a-SiO2 terminated by OH at an areal density of 4.1 nm⁻², band of the Si-O stretch of OH bonded to Si (the 3rd highest in wavenumber of 3 such; one mode per cell) at the reacting site after the step (O)2Hf(NEtMe)2* + H2O → (O)2Hf(NEtMe)(OH)* + HNEtMe (earlier: Hf(NEtMe)4 binds at O-H and loses NEtMe as HNEtMe, then the grafted group loses NEtMe as HNEtMe to another O-H), 1.5 nm² surface cell; rev-vdW-DF2 (remark: such values missed their lab check in r2SCAN+rVV10; one small patch, and a learned potential made the glass; the product may have lower forms); band position (harmonic approximation): 876 cm-1
diamond cubic Si (Fd-3m), Bi on Si's site next to Zn on Si's site, charge 0, spin 1/2, about Cs symmetry, nucleus: Si with 3 Si at 2.33 to 2.35 Å and 1 Bi at 2.63 Å, 6.25 Å from the atom with the most spin; DD-PBE0 on HSE06 geometries (remark: probably depends on the cell's size; the isotropic part lacks core polarization); ²⁹Si isotropic hf coupling (A_xx + A_yy + A_zz)/3: -1.40 MHz; silicon-29 dipolar hyperfine coupling constant (A∥ − A_iso)/2: -3.28 MHz
a free-standing (100) film of 6 cation layers cut from monoclinic (P21/c) HfO2, with 1 × (3 O replaced by 2 N) on each face per 27 Å² cell; r2SCAN+rVV10 (remark: not checked against measurements); cation interlayer distance d_1,2, counted from the surface and averaged over the two sides of the slab: 2.048 Å; cation interlayer distance d_2,3, counted from the surface and averaged over the two sides of the slab: 2.788 Å; cation interlayer distance d_3,4, counted from the surface and averaged over the two sides of the slab: 2.234 Å
tantalum phosphide TaP (I4_1md), freestanding (001) thin film (t = 1.14 nm), asymmetric slab of 8 atomic layers, ordered O adlayer (9 atoms/nm²) on the Ta-terminated top surface; PBEsol + non-self-consistent spin-orbit coupling on rescaled r2SCAN geometries; Fermi-level DOS normalized per conductor atom: 0.235 states/(eV atom)
alpha-Al2O3 (R-3c), C(O)-Cl(O) pair, charge 0, spin 1/2, about C1 symmetry, nucleus: O with 4 Al at 1.86 to 1.96 Å, 2.69 Å from the atom with the most spin; r2SCAN on HSE06 geometries (remark: in a test radical the isotropic part was over 25% off the all-electron value); isotropic part of the ¹⁷O hyperfine tensor: -34.1 MHz; ¹⁷O anisotropic HFCC A_aniso (A∥ = A_iso + 2A_aniso): -6.06 MHz
the aqueous oxidation of the Si-Ge bond of Si(GeH3)(OH)2-GeH3 (a cluster model of SiGe) by HO2⁻, 6 further explicit waters, etchant at 1 mol/L, multistep oxidation; ωB97M-V/C-PCM//B3LYP-D4 (remark: this method missed its lab check; the change with temperature is unreliable; ωB97M-V's barriers for Ge and SiGe are far above those from measured etch rates); base-10 logarithm of the per-bond Eyring rate in s⁻¹ at 80 °C and an etchant concentration of 1 mol L⁻¹: 8.4
Hf0.25Zr0.75O2:Ca (Pca2₁, 6.25% cation-site substitution, 3.12% of O sites vacant for charge balance), stress-free boundary conditions, one quasirandom Zr23Hf7Ca2O62 simulation cell, whole-cell polarization switching that swaps polar and spacer layers; r2SCAN+rVV10; V/N_cation at the transition state: 34.12 Å^3; theoretical bandgap (at the transition state): 4.07 eV
GaN(10-10), with one OH on each top Ga and one H on each top N, after adsorbing 1.0 HF per nm², removal of one surface atom as NH3(g), 0.99 nm² cell; rev-vdW-DF2//r2SCAN+rVV10 (remark: not checked against measurements; a rebuilt layer, which a real surface needn't reach; an upper bound); E_removal (easiest site found, any ligands from the surface): 0.52 eV
hafnium boride HfB2 (P6/mmm), Be interstitial migration; optB86b-vdW on r2SCAN geometries (remark: not checked against measurements); migration barrier within the (001) plane: 1.43 eV; upper bound on the barrier to 3D long-range migration, E_m: 1.67 eV; energy of the true interstitial relative to the lowest-energy configuration, in which it occupies a host site: 0.38 eV; activation energy for migration as a true interstitial, with no stop on a host atom's site: 1.05 eV
the aqueous cleavage of the Ga-O bond of [Ga(OH)3-OSi(OH)3]⁻ (a cluster model of a silicate of Ga) by H2O2 (keeping its O-O bond), 3 further explicit waters, etchant at 1 mol/L, an alternative to the lowest path found, a path on which the metal first binds the new group; PBE0-D3(BJ)/SMD//B3LYP-D4 (remark: this method missed its lab check; the metal has fewer neighbors than in many solids, so may react far more easily than its film; the metal may hold too few waters; ωB97M-V's barriers on metals are below measured ones; forms with a further bridge, which can be much lower, were left out); maximum Gibbs energy rise from the reactants or any minimum to a later transition state at 25 °C: 71.3 kJ/mol
fluorinated wurtzite-type ZnO(10-10) (restructured, F-bearing) after a surface HF uptake of 1.5 molecules/nm², 1.34 nm² supercell; r2SCAN+rVV10 (remark: a rebuilt layer, which a real surface needn't reach); average net charge from Bader analysis per added F atom coordinated by 3 Zn and located over 0.6 Å lower than at least one of them: -0.76 e; mean F–Zn bond distance for added F coordinated to 3 Zn and lying more than 0.6 Å below at least one of them: 2.059 Å
initially bare rutile SnO2(110), after replacing 4.7 O per nm² by S, 1.29 nm² supercell; r2SCAN+rVV10 (remark: sensitive to the slab's thickness); mean QTAIM (Bader) atomic charge in the starting surface, surface Sn subsequently bonded to 1 added S: 2.57 e; mean Bader charge of surface Sn bonded to 1 added S, after modification: 2.42 e; mean d(Sn–O) of intact back bonds, pre-modification, surface Sn receiving 1 added S: 2.104 Å; d_bb(Sn–O), mean over intact back bonds, after modification, surface Sn bonded to 1 added S: 2.092 Å